Computed values

Within DFT-PBE, PbSi₃C₃Sn in Pmm2, #25 is found to have a V/N of 15 Å^3/atom. PbGe₇ in P3m1, #156 (-2% [0001] uniaxial strain) was studied in DFT-PBE, where its V/N equals 26 Å^3/atom. Within PET-OMat-S (machine-learned potential), InAl₂As₂P in P3m1, #156 is found to have a V/N of 24 Å^3/atom. Within PBE+D3(BJ), W₃VS₄Se₄ in P6̄m2, #187 is found to have a V/N of 18 Å^3/atom.